Relaxed structures from a DFT study of Si2Cl6 adsorbed on Co/Si-terminated CoSi(100) precovered with 3.4 PF3 per nm²

They can include metastable forms and reference structures, such as a clean host or a free molecule. Learned potentials proposed many of the starting structures, and made any amorphous part.

A slab (Cl6Co48F12P4Si50), relaxed in rev-vdW-DF2 with the first 48 atoms held:
120
Lattice="12.4992 0 0 -3.1248 9.3744 0 0 0 30" pbc="T T F"
Co 0 2.219 6
Co 6.25 2.219 6
Co 3.125 5.344 6
Co 9.374 5.344 6
Co 0 8.469 6
Co 6.25 8.469 6
Si 0.983 0 6.055
Si 7.232 0 6.055
Si 4.107 3.125 6.055
Si 10.357 3.125 6.055
Si 0.983 6.25 6.055
Si 7.232 6.25 6.055
Si 4.687 0.58 6.874
Si 10.937 0.58 6.874
Co 2.468 1.562 6.929
Co 8.718 1.562 6.929
Si 1.562 3.704 6.874
Si 7.812 3.704 6.874
Co -0.657 4.687 6.929
Co 5.593 4.687 6.929
Si -1.562 6.829 6.874
Si 4.687 6.829 6.874
Co 2.468 7.812 6.929
Co 8.718 7.812 6.929
Co 4.687 2.468 8.21
Co 10.937 2.468 8.21
Co 1.562 5.593 8.21
Co 7.812 5.593 8.21
Co -1.562 8.718 8.21
Co 4.687 8.718 8.21
Si 0.58 1.562 8.264
Si 6.829 1.562 8.264
Si 3.704 4.687 8.264
Si 9.954 4.687 8.264
Si 0.58 7.812 8.264
Si 6.829 7.812 8.264
Co 5.344 0 9.139
Co 11.594 0 9.139
Si 3.125 0.983 9.084
Si 9.374 0.983 9.084
Co 2.219 3.125 9.139
Co 8.469 3.125 9.139
Si 0 4.107 9.084
Si 6.25 4.107 9.084
Co -0.906 6.25 9.139
Co 5.344 6.25 9.139
Si 3.125 7.232 9.084
Si 9.374 7.232 9.084
Co 0.016 2.225 10.421
Co 6.262 2.209 10.418
Co 3.138 5.337 10.421
Co 9.385 5.35 10.425
Co 0.018 8.476 10.426
Co 6.259 8.475 10.428
Si 0.99 0.012 10.493
Si 4.108 3.12 10.492
Si 10.361 3.134 10.493
Si 0.985 6.255 10.486
Si 7.234 6.251 10.496
Si 4.109 9.373 10.504
Si 4.701 0.56 11.304
Si 10.958 0.572 11.297
Co 8.717 1.566 11.345
Si 1.579 3.692 11.299
Si 7.825 3.694 11.306
Co -0.668 4.689 11.345
Co 5.608 4.662 11.291
Si -1.543 6.816 11.3
Si 4.691 6.817 11.303
Co 2.489 7.779 11.311
Co 8.708 7.816 11.345
Co 2.468 1.565 11.361
Co 10.989 2.45 12.601
Co 4.74 2.474 12.604
Co 1.592 5.58 12.585
Co 7.857 5.576 12.622
Co -1.524 8.693 12.591
Co 4.738 8.725 12.633
Si 3.718 4.662 12.846
Si 0.612 1.5 12.893
Si 6.847 1.524 12.876
Si 9.975 4.615 12.896
Si 0.603 7.758 12.869
Si 6.857 7.758 12.881
Si 9.468 0.897 13.431
Si 0.089 4.016 13.43
Si 6.305 4.058 13.42
Co 5.322 6.178 13.412
Si 9.454 7.14 13.421
Co 2.197 9.304 13.41
Si 3.22 0.897 13.468
Si 3.209 7.171 13.468
Co 2.245 3.034 13.551
Co 8.483 2.992 13.563
Co -0.89 6.122 13.562
Co 8.497 9.256 13.557
P 8.45 3.049 15.627
P 2.581 3.245 15.584
P -0.779 6.259 15.624
P 8.629 9.351 15.612
F 3.907 2.67 16.232
F 2.699 4.704 16.19
F 0.009 7.459 16.284
F -2.456 9.21 16.303
F 11.3 1.292 16.361
F 8.19 1.715 16.44
F 9.717 3.549 16.426
F 7.379 3.943 16.379
F -0.132 5.1 16.484
F -2.116 6.393 16.462
F 7.836 8.321 16.51
F 1.562 2.657 16.635
Cl 4.172 7.953 17.979
Cl 5.829 1.358 19.099
Si 4.136 9.324 19.509
Cl 9.095 0.85 19.656
Cl 1.839 7.288 21.358
Si 3.634 8.258 21.535
Cl 5.103 6.901 21.974
Cl 6.644 0.285 23.022

A slab (Cl6Co48F12P4Si50), relaxed in rev-vdW-DF2 with the first 48 atoms held:
120
Lattice="12.4992 0 0 -3.1248 9.3744 0 0 0 30" pbc="T T F"
Co 0 2.219 6
Co 6.25 2.219 6
Co 3.125 5.344 6
Co 9.374 5.344 6
Co 0 8.469 6
Co 6.25 8.469 6
Si 0.983 0 6.055
Si 7.232 0 6.055
Si 4.107 3.125 6.055
Si 10.357 3.125 6.055
Si 0.983 6.25 6.055
Si 7.232 6.25 6.055
Si 4.687 0.58 6.874
Si 10.937 0.58 6.874
Co 2.468 1.562 6.929
Co 8.718 1.562 6.929
Si 1.562 3.704 6.874
Si 7.812 3.704 6.874
Co -0.657 4.687 6.929
Co 5.593 4.687 6.929
Si -1.562 6.829 6.874
Si 4.687 6.829 6.874
Co 2.468 7.812 6.929
Co 8.718 7.812 6.929
Co 4.687 2.468 8.21
Co 10.937 2.468 8.21
Co 1.562 5.593 8.21
Co 7.812 5.593 8.21
Co -1.562 8.718 8.21
Co 4.687 8.718 8.21
Si 0.58 1.562 8.264
Si 6.829 1.562 8.264
Si 3.704 4.687 8.264
Si 9.954 4.687 8.264
Si 0.58 7.812 8.264
Si 6.829 7.812 8.264
Co 5.344 0 9.139
Co 11.594 0 9.139
Si 3.125 0.983 9.084
Si 9.374 0.983 9.084
Co 2.219 3.125 9.139
Co 8.469 3.125 9.139
Si 0 4.107 9.084
Si 6.25 4.107 9.084
Co -0.906 6.25 9.139
Co 5.344 6.25 9.139
Si 3.125 7.232 9.084
Si 9.374 7.232 9.084
Co 0.017 2.223 10.428
Co 6.263 2.227 10.425
Co 3.139 5.346 10.421
Co 9.388 5.337 10.416
Co 0.01 8.463 10.418
Co 6.269 8.475 10.427
Si 7.238 0.01 10.492
Si 4.111 3.128 10.494
Si 10.362 3.13 10.498
Si 0.984 6.254 10.496
Si 7.236 6.254 10.486
Si -2.141 9.369 10.49
Si 4.698 0.574 11.302
Si 10.949 0.559 11.309
Co 2.483 1.531 11.304
Si 1.578 3.686 11.302
Si 7.835 3.696 11.297
Co 5.588 4.692 11.345
Si -1.552 6.818 11.307
Si 4.703 6.818 11.299
Co 2.457 7.823 11.335
Co 8.733 7.782 11.304
Co 8.712 1.563 11.357
Co -0.655 4.691 11.353
Co 4.729 2.459 12.612
Co 10.979 2.464 12.6
Co 1.618 5.592 12.605
Co 7.856 5.585 12.594
Co -1.522 8.711 12.609
Co 4.728 8.691 12.592
Si 0.602 1.524 12.865
Si 6.857 1.498 12.872
Si 3.73 4.636 12.879
Si 9.975 4.644 12.874
Si 0.594 7.769 12.873
Si 6.852 7.761 12.878
Si 3.191 0.921 13.436
Co 2.211 3.048 13.421
Si 6.338 4.014 13.421
Si 3.195 7.161 13.423
Si 9.444 7.176 13.448
Co 8.454 9.299 13.431
Si 9.47 0.898 13.471
Si 0.102 4.022 13.461
Co 8.485 3.026 13.552
Co -0.882 6.142 13.555
Co 5.351 6.122 13.561
Co 2.24 9.267 13.556
P 5.563 0.187 15.591
P 8.756 3.261 15.589
P 5.35 6.177 15.626
P -0.57 6.299 15.596
F 0.914 6.182 16.128
F 5.267 1.629 16.168
F 10.132 2.837 16.238
F 8.672 4.729 16.176
F -0.973 7.642 16.325
F 3.854 9.338 16.258
F 3.978 6.361 16.399
F 6.164 7.302 16.379
F 5.863 4.941 16.474
F -1.214 5.311 16.643
F 7.817 2.581 16.655
F 1.59 8.763 16.652
Cl 2.532 3.646 17.69
Cl 0.966 0.798 18.419
Si 2.255 2.219 19.143
Cl 4.05 1.349 19.601
Cl -0.395 4.153 20.562
Si 1.361 3.227 21.061
Cl 2.691 4.612 21.771
Cl 1.021 1.799 22.486
